DFT results

Crystal & Symmetry & Case & Functional & Result \\
\hline
TaV3Mo4 & Pmmm & Ti substituting for V (site 1 of 2), 1 in 12 & r2SCAN & average DOS within approximately ±0.4 eV of the Fermi level 0.869 states/eV per atom \\
Pt$_2$Ni & I4/mmm, no. 139 & (100)-oriented surface, 5.4 Å slab & r2SCAN+SOC & average DOS within approximately ±0.2 eV of the Fermi level 0.964 states/eV per atom; maximum local spin moment 1.139 μ_B; maximum absolute local orbital moment 0.098 μ_B \\